Simulation summary

Formula; Space group; System; Method; Remark; Result
amorphous Si3N4; -; reaction Si-N + H2S → Si-SH + H-N of one molecule with one Si-N bond, at one 1.74 Å bond picked as typical, with the attacked Si bonded to 4 N, and the leaving N to 3 Si at angles of 109° and 130° to the bond, before the molecule comes; r2SCAN+rVV10; a learned potential made the glass; "atoms-in-molecules (AIM) charge on the Si undergoing attack 3.10 e; Bader effective charge of the departing N atom -2.32 e"
clean Ge(001)-2×1, strained by −3.0% in its plane; -; reaction SiH2Cl2(g) → SiHCl2* + H* (dissociative adsorption) at the two atoms of one dimer (bare Ge and bare Ge), 2.41 nm² cell; HSE06-D3(BJ)//r2SCAN+rVV10; not checked against measurements; "E_ads of the unreacted molecule (negative = bound) -0.59 eV; reaction energy from separated reactants to product -1.91 eV"
half-monolayer (2×1) phase of O in triply coordinated sites on Mo(110); -; "surface Mo atom (bonded to H, O and 10 Mo, and to As of the adsorbate; 1.1 Å below the adsorbate-free surface's top heavy atom; one of 2 alike) beside reacted AsH3 (split into AsH (on Mo) and 2 × H (on Mo)), surface coverage 0.89 nm⁻²"; RPBE ΔSCF on r2SCAN+rVV10 geometries; "its lab check passed, but had no case like this; other products may be lower"; "binding energy of the Mo 3d5/2 photoemission line (zero at the Fermi level, calibrated using one measured line) 228.02 eV; molybdenum 3d5/2 core-electron binding energy shift (ΔCEBE) from the same level in the substrate 0.13 eV"
yttrium-doped GaN, hexagonal BN-like polymorph with planarity enforced, 8.33% cation-site doping; -; epitaxially strained to the (0001) plane of the wurtzite phase at -3% biaxial strain, single Ga44Y4N48 SQS; r2SCAN+rVV10; -; "volume per cation 24.83 Å3; c/a 1.862; average in-plane stress (positive = tensile, negative = compressive) -16.8 GPa"
substitutional yttrium at the Hf site in the 180° polarization domain wall lying on (010) in Pca2_1 Hf0.5Zr0.5O2; -; with the tetragonal pattern kept and the polar layers in register, cations ordered in planes that alternate along c, at -2% biaxial strain across the polar axis, charge -1, defect at (0, 0, 0) of the non-polar parent's cell, one defect per 53 Å² of wall; r2SCAN on r2SCAN+rVV10 geometries; "not checked against measurements; the periodic cell distorts the wall's potential step; uncorrected for its images' field, which can attract the wall"; magnitude of the defect energy difference between the two domains 0.014 eV
β-Ga2O3 (space group C2/m) doped with 1.6×10²¹ cm⁻³ S (2.78% substitution on the O sublattice); -; periodic array of neutral dopants, site beside 3 Ga (1 of them tetrahedral), at the undoped r2SCAN lattice, no spin-orbit coupling; DFT (r2SCAN); not checked against measurements; number of delocalized host-band carriers per dopant atom 0.00
reaction MoHCl4(g) → MoHCl3(g) + Cl(g); -; -; PBE0-D3(BJ)//ωB97X-D3(BJ); not checked against measurements; bond strength (BDE, 0 K) 2.34 eV
silanol-terminated SiO2(101) in the α-cristobalite structure, αOH = 4.9 OH/nm² (single silanols only); -; "reaction O-GaMe2* → O-Ga(CH2)* + CH4 (hydrogen transfer between ligands; following O-H* + GaMe3 → O-GaMe2* + CH4; the grafted Ga is bonded to one O and one OH of the surface), 1.63 nm² supercell"; rev-vdW-DF2//r2SCAN+rVV10; "not checked against measurements; a lower path may exist"; activation energy Ea 3.61 eV
gaseous WO2I2; -; -; PBE0-D3(BJ); -; "W–I(ligand) bond length at the W centre 2.60 Å; W–O(ligand) bond length at the W centre 1.687 Å; q_IAO(W) of the central atom 1.46 e; QTAIM charge on the central W atom 2.39 e"
gas-phase reaction SiMe3(nBu) → SiHMe3 + C4H8; -; C4H8: 1-butene; transition-state theory on CCSD(T)//PBE0-D3(BJ); not checked against measurements; "log10 of the high-pressure-limit unimolecular rate constant k∞ in s⁻¹ at 200 °C -26.8; log10 of the high-pressure-limit unimolecular rate constant k∞ in s⁻¹ at 300 °C -19.7; log10 of the high-pressure-limit unimolecular rate constant k∞ in s⁻¹ at 400 °C -14.7"
gas-phase reaction AlH2(CH3CH(CH3)O) → AlH3 + CH3C(CH3)O; -; -; ωB97M(2)//PBE0-D3(BJ); "the same calculation in ωB97M-V missed its lab check on main-group barriers; the saddle lies below the separated products"; enthalpy barrier at 298 K for one step 131.6 kJ/mol
aqueous-phase scission of the germanium–silicon bond in GeH2(SiH3)-SiH3 (a molecular model for SiGe) by HF; -; 3 additional explicit water molecules, 1 M etchant, direct pathway without adduct formation; r2SCAN-D4/SMD//B3LYP-D4; "this method missed its lab check; ωB97M-V's barriers for Ge and SiGe are far above those from measured etch rates"; "activation free energy at 25 °C (largest rise from the reactants or any earlier minimum) 169.3 kJ/mol; log10 of the Eyring rate constant per bond (s⁻¹) at 25 °C and 1 M etchant -16.9"
sublimation Al2(C4H7O2)2(Et)4(s) → Al2(C4H7O2)2(Et)4(g) (C4H7O2 has SMILES CC(=O)C(C)[O-]); -; molecular solid, space group P-1, 2 f.u. per primitive cell, ordered approximation to the disordered crystal; rev-vdW-DF2; "this method missed its lab check on differences between like compounds; this functional's sublimation energies depend on the pseudopotentials"; "energy of sublimation in the static-lattice approximation 152.6 kJ/mol; ΔH_sub(298 K) estimated as ΔE_static − 2RT 147.7 kJ/mol; negative of the intermolecular lattice energy 159.6 kJ/mol; energy change on relaxing an isolated molecule from its crystal geometry -6.9 kJ/mol"
amorphous In-Ga mixed oxide with a molar In-to-Ga ratio of 2:1; -; "O atom (neighbours Ga at 2.02 Å (which has 5 O), In at 2.05 Å (4 O), In at 2.10 Å (5 O); 2.67 Å from the defect) at an O vacancy (charge +1; the missing O was bonded to 4 In; nearest metals In at 1.9 Å, In at 2.1 Å, In at 2.3 Å, In at 2.5 Å and Ga at 3.4 Å)"; DFT (r2SCAN); "a learned potential made the glass; it may ionize in a larger cell; this form is never the stable one in HSE06"; "atomic s spin population ρs in the PAW sphere 0.006 electrons; p-projected spin density integrated over the atomic PAW sphere 0.066 electrons"
amorphous In-Ga oxide (In:Ga = 3:1); -; "Ga atom (neighbours O at 1.81, 1.83 and 1.92 Å; H at 1.60 Å; nearest metal Ga at 3.06 Å; 1.6 Å from the defect) at an O vacancy holding two H (charge +2; as one H on metal and a hydroxyl; the missing O was bonded to 2 In and 2 Ga; nearest metals Ga at 2.0 Å, In at 2.2 Å, Ga at 2.2 Å, In at 2.7 Å and Ga at 3.4 Å)"; HSE06 on r2SCAN geometries; "such values missed their lab check; a learned potential made the glass"; "⁷¹Ga quadrupole coupling C_Q (eQV_zz/h) 20.4 MHz; asymmetry parameter η of the electric field gradient tensor 0.34"
gaseous Mo(NtBu)Cl; -; name: (tert-butylimido)chloromolybdenum; ωB97M-V//ωB97X-D3(BJ); not checked against measurements; "vertical ionization potential 7.78 eV; IP_ad 7.33 eV; vertical electron affinity (VEA) 1.27 eV; EA (adiabatic) 1.38 eV; anion VDE 1.42 eV"
CuAl; C2/m; (100) slab, outer planes as cut: Al/Cu/Cu/Al at depths of 0.0/0.9/1.0/1.9 Å, axes: 12.1 × 4.1 × 6.9 Å; RPBE//rev-vdW-DF2; not checked against measurements; vacuum work function 4.01 eV
gas-phase ion-pair formation e⁻ + B(OiPr) → B⁻ + OiPr⁺ (rearranged) + e⁻; -; -; CCSD(T)//ωB97X-D3(BJ); not checked against measurements; 0 K thermochemical threshold energy 11.70 eV
Zn segregated at the Σ7 (21-30)[0001] symmetric tilt grain boundary in hcp Ru; -; solute at its minimum-energy site, area per solute 0.61 nm²; DFT (r2SCAN); -; "nearest Ru neighbor distance of the Zn solute 2.67 Å; q_Bader of the Zn solute 0.39 e; zinc solute atomic volume from Voronoi analysis 17.0 Å3"
the reaction O2* → 2 O* on Pt(111); -; -; harmonic transition-state theory on optB88-vdW//rev-vdW-DF2; the same calculation in rev-vdW-DF2 missed its lab check on barriers; "log10 kf(200 °C) in s⁻¹ 9.9; log10 kf(300 °C) in s⁻¹ 10.5; log10 kf(400 °C) in s⁻¹ 10.9; log10 of the reverse rate constant in s⁻¹ at 300 °C, per site at unit coverages -5.2; log10 of the reaction probability per gas-surface collision at 300 °C -0.1"
4H-silicon carbide; P6_3mc; nitrogen–fluorine complex (N(C)–F(i)), global-minimum configuration found for each charge state; hybrid DFT (HSE06); not checked against measurements; "algebraically smallest eigenvalue of Pij, the elastic dipole tensor, in the 0 charge state (positive if the crystal expands) 7.4 eV; intermediate eigenvalue of the elastic dipole tensor in charge state 0 (positive for lattice expansion) 8.5 eV; highest principal component of the elastic dipole tensor, P_max (charge state 0, positive for expansion of the host) 9.0 eV"
bare monoclinic HfO2(001); -; F atom (bonded to 2 Hf of the surface) of reacted WF6 (split into F5OW (with O from the slab, on Hf) and F (on Hf)), coverage 0.95 per nm²; HSE06 ΔSCF on r2SCAN+rVV10 geometries; "not checked against measurements; the surface is metastable, as it has a lower form; other products may be lower"; F 1s CLS vs. W-bonded F in gas-phase WF6 -2.55 eV
N2H4 adsorbate on a bare m-ZrO2(-111) slab; -; molecular adsorbate, areal density 0.75 nm⁻²; r2SCAN+rVV10; -; "energy cost of deforming the surface to its adsorbed geometry 0.43 eV; E_def(adsorbate) 0.12 eV; interaction energy between the distorted adsorbate and distorted surface -2.50 eV; ΔEc,nl on adsorption (nonlocal dispersion term) -0.28 eV; zero-point energy change upon adsorption (ΔZPE) 0.11 eV; highest harmonic wavenumber of the adsorbate 3499 cm⁻¹"
the reaction TiI4* + SiH3* → TiI3* + SiH3I* on Si-terminated C54-TiSi2(111); -; -; harmonic transition-state theory on optB88-vdW//rev-vdW-DF2; the same calculation in rev-vdW-DF2 missed its lab check on barriers; "log10 of the forward rate constant in s⁻¹ at 200 °C, per site at unit coverages 7.6; log10 of the forward rate constant in s⁻¹ at 300 °C, per site at unit coverages 8.4; log10 of the forward rate constant in s⁻¹ at 400 °C, per site at unit coverages 8.9"
interstitial molecular O2 in amorphous indium zinc oxide (In:Zn = 5:1); -; at the edge of a void, where it stays an S = 1 O2 molecule at net charge 0, neither O attached to a metal atom; DFT (r2SCAN); "a learned potential made the glass; not checked against measurements, and a related check on crystals missed; one site in one model; in a larger cell the conduction band may take its electrons; includes a lasting rearrangement of the glass"; effective correlation energy U_eff 0.01 eV
amorphous 1:3:6 indium-gallium-zinc oxide; -; "H atom (of a hydroxyl; nearest O at 1.005 and 1.65 Å; its O has Ga at 1.86 Å (which has 4 O), Zn at 1.91 Å (4 O)) at interstitial H (charge +1; as a hydroxyl; nearest metals Zn at 2.4 Å, Ga at 2.5 Å, Zn at 2.6 Å, Zn at 2.8 Å and Zn at 2.9 Å)"; HSE06 on r2SCAN geometries; "such values missed their lab check, which had only other elements; a learned potential made the glass"; "electric quadrupole coupling constant C_Q of the ²H nucleus 0.181 MHz; asymmetry parameter η of the electric field gradient tensor 0.11"
near-interface Ge vacancy in a pseudomorphic Si0.5Ge0.5/Si(001) heterostructure; -; 0.7 Å deep in Si0.5Ge0.5 from interface 1, site coordinated by 1 Ge and 3 Si; hybrid DFT (HSE06); "one site in one model; a nearby site is lower; a lower state of another sort isn't counted; includes a wider rearrangement of the stack; this method missed its lab check"; U_eff (q = -1) 0.11 eV
reaction 2 Ru(chd)(CO)3(g) + 3/2 Si2H6(g) → Ru2Si3(s) + 2 C6H6(g) + 6 CO(g) + 13/2 H2(g); -; chd: 1,3-cyclohexadiene; ωB97M-V with measured sublimation enthalpies and rev-vdW-DF2's formation energy of the solid; this method missed its lab check; change in enthalpy on reaction, ΔH, at 298 K -1.68 eV
alpha-Al2O3; R-3c; C on Al's site next to a vacancy of O, charge +1, C1 symmetry, local vibrational mode: the highest of 2, mainly a stretch of O-C; HSE06 at r2SCAN's lattice; its lab check passed, but had no case like this; harmonic frequency 1212 cm⁻¹
decomposition of chemisorbed or physisorbed CoH(PF3) to surface-bound Co(PF3) and H on Co/Si-terminated CoSi(100); -; -; harmonic transition-state theory on RPBE//rev-vdW-DF2; -; "log10 kf(200 °C) in s⁻¹ 8.4; log10 kf(300 °C) in s⁻¹ 9.3; log10 kf(400 °C) in s⁻¹ 9.9; log10 of the reverse rate constant in s⁻¹ at 300 °C, per site at unit coverages 13.1"
initially bare amorphous InGaZnO4 surface at an adsorbed HF coverage of 1.7 nm⁻²; -; 1.16 nm² supercell; r2SCAN+rVV10; "a rebuilt layer, which a real surface needn't reach; one patch of a glass that a learned potential made"; "pre-modification mean Bader charge of surface O that becomes bonded to 1 added H -1.20 e; Q_Bader (mean, after modification) of surface O bonded to 1 added H -1.24 e; mean length of the intact back bonds to Ga, In before the modification (surface O bonded to 1 H of the added atoms) 1.865 Å; mean length of the intact back bonds to Ga, In after the modification (surface O bonded to 1 H of the added atoms) 1.939 Å"
HfO2/SiO2 on Si(001) (model 2); -; "Hf atom (bonded to 7 O at 1.98 to 2.41 Å; 1.7 Å into the amorphous HfO2 from the SiO2/HfO2 interface nearest the channel's upper face) in a stack"; r2SCAN ΔSCF on HSE06 geometries; "atoms' shifts narrowly missed their lab check; one small model of the interface; a final state kept from drawing electrons into an empty level; the frozen core made Hf's shifts 21% too large in test molecules"; ΔBE(Hf 4f) vs. the amorphous HfO2 interior mean 0.18 eV